HSE03 run on CdSnO3 (Pnma), (001) surface, 11.0 Å film finished: ionization energy = 7.42 eV
DFT-PBEsol run on CdS3Se2Zn4 (100) (No. 119), 7.8 Å film finished: ionization energy = 5.55 eV
DFT-HSE06 run on BaBi2O6 (Fddd), (010) surface, 4.0 Å film finished: ionization energy = 7.78 eV
DFT-PBEsol run on Li2Na2PbSb2, (10-11)-oriented film, about 8 Å thick (on the ordered crystal's own axes) finished: ionization energy = 3.73 eV
DFT-HSE06 run on CdKNaS4Sn (100) (No. 82), 13.9 Å film finished: ionization energy = 6.65 eV
DFT-HSE06 run on MgPbSnSe3 (P3m1), (11-20) surface, 10.3 Å film finished: ionization energy = 4.78 eV
DFT-PBEsol run on FrInO2 (110) (No. 122), 20.2 Å film finished: ionization energy = 4.53 eV
DFT-r2SCAN run on CuSScSe (100) (No. 12), 18.6 Å film finished: ionization energy = 4.90 eV
HISS run on As2K (110) (No. 12), 13.7 Å film finished: ionization energy = 4.29 eV
DFT (LDA) run on tellurium trioxide (No. 12), free-standing 2D crystal, 3 layers finished: ionization energy = 9.42 eV
DFT-PBEsol run on HgPb2Br4 (C2/m), (001) surface, 21.7 Å film finished: ionization energy = 6.41 eV
DFT-PBEsol run on AgBr2Cs (001) (No. 129), 10.1 Å film finished: ionization energy = 5.09 eV
BEEF-vdW run on AcZn2VN4 (I-42m), (100) surface, 13.4 Å film finished: ionization energy = 5.30 eV
DFT (LDA) run on manganese pyroarsenate (110) (No. 12), 10.4 Å film (remark: not the ground state) finished: ionization energy = 5.15 eV
r2SCAN+D4 run on CdZn2O3 (Cc), (010) surface, 15.1 Å film finished: ionization energy = 5.68 eV
DFT-HSE06 run on paramontroseite vanadium dioxide (100), 4.6 Å film finished: ionization energy = 7.10 eV
HSEsol run on Cd2MgSTe2 (11-20) (No. 156), 6.6 Å film finished: ionization energy = 6.14 eV
vdW-DF3-opt2 run on N2SrTi (100) (No. 129), 13.5 Å film finished: ionization energy = 3.75 eV
DFT-r2SCAN run on CdMgSSe (110) (No. 123), 10.9 Å film finished: ionization energy = 5.16 eV
DFT-r2SCAN run on MoGe2O6 (C2/c), (001) surface, 10.6 Å film finished: ionization energy = 5.74 eV
DFT-r2SCAN run on CsMgTe2Tl (010) (No. 12), 4.7 Å film finished: ionization energy = 4.09 eV
DFT-HSE06 run on ordered Zr0.5Ti0.5O2 (001) (No. 12), 21.7 Å film finished: ionization energy = 7.26 eV
DFT-r2SCAN run on thortveitite-type cobalt pyrophosphate (110), 15.0 Å film (remark: doubtful: the cell isn't fully relaxed) finished: ionization energy = 6.24 eV
DFT (LDA) run on AgCd2GaO4 (100) (No. 121), 12.8 Å film finished: ionization energy = 6.86 eV